First-principles data

an extra F atom in amorphous Mo2C, mean over cells, most stable site half filled in equilibrium with ideal F2 gas by RPBE on rescaled r2SCAN geometries (remark: not checked against measurements; a site's energy may be too low, if the glass itself settled; a most stable site has a host atom moved to another place, and a lower one may have been missed; a learned potential made the glass) -> base-10 logarithm of the gas pressure in bar at 25 °C -33.8, base-10 logarithm of the gas pressure in bar at 100 °C -25.3, base-10 logarithm of the gas pressure in bar at 400 °C -10.2